First-principles data

Within GGA-PBE, R-Nb2O5 (remark: doubtful: the pseudopotential, basis or grid may have caused an error) is found to have a maximum first-shell Nb–neighbour separation r_max of 2.277 Å. Within r²SCAN, NbRh in No. 51 (+2% [010] uniaxial strain) is found to have a maximum first-shell Nb–neighbour separation r_max of 2.991 Å and an average transverse strain of -0.618 %. Within r²SCAN, HfZrTa3NbC6 in No. 8 (+2.25% [001] uniaxial strain) is found to have a maximum first-shell Nb–neighbour separation r_max of 2.318 Å and an average transverse strain of -0.475 %. Nb3MoS8 in Cm (+1.2% biaxial strain in the (100) plane) was studied in PBE+D3(BJ), where its maximum first-shell Nb–neighbour separation r_max equals 2.492 Å and its strain component in the direction normal to (100) equals -0.444 %. Within GGA-PBEsol, TaNbO5 in No. 11 (at p = 8 GPa) is found to have a maximum first-shell Nb–neighbour separation r_max of 2.168 Å and a volumetric strain of -3.708 %. Within GGA-PBE, NbTi3O8 in No. 12 (-2.4% [100] uniaxial strain) is found to have a maximum first-shell Nb–neighbour separation r_max of 2.017 Å and an average transverse strain of 0.861 %. Within GGA-PBE, NbWO4 in No. 14 (at p = 4 GPa) is found to have a maximum first-shell Nb–neighbour separation r_max of 2.104 Å and a volumetric strain of -1.467 %. Within GGA-PBEsol, Ti5Nb2NiSi8 in No. 6 ((001)-plane biaxial strain: -1%) is found to have a maximum first-shell Nb–neighbour separation r_max of 2.746 Å and a strain component in the direction normal to (001) of 1.126 %. Within rev-vdW-DF2, AlNbTe4 in No. 23 is found to have a maximum first-shell Nb–neighbour separation r_max of 2.635 Å. Ti2NbCo2Al3 in No. 25 was studied in GGA-PBE, where its maximum first-shell Nb–neighbour separation r_max equals 2.857 Å. Li2TaNbO6 in No. 5 (-0.5% [010] uniaxial strain) was studied in GGA-PBE, where its maximum first-shell Nb–neighbour separation r_max equals 2.063 Å and its average transverse strain equals 0.033 %. Within GGA-PBEsol, NbTi3Si4 in Pmmm (+1% biaxial strain in the (001) plane) is found to have a maximum first-shell Nb–neighbour separation r_max of 2.879 Å and a strain component in the direction normal to (001) of -1.010 %.